Calculated properties

1. gas-phase ligand exchange (hfac)Rh(CO)2 + N2H4 → Rh(NH2NH)(CO)2 + hfacH, Hhfac: hexafluoroacetylacetone (enol), hfac: hexafluoroacetylacetonate: ωB97X-D3(BJ) d(Rh-O) for the reacting bond of reactant 1 2.05 Å, Mayer bond order of the first reactant's reacting rhodium–oxygen bond 0.74, q_Hirshfeld(Rh) in the first reactant 0.25 e, second reactant's reacting H–N bond length 1.02 Å, MBO of the reacting H–N bond in reactant 2 0.99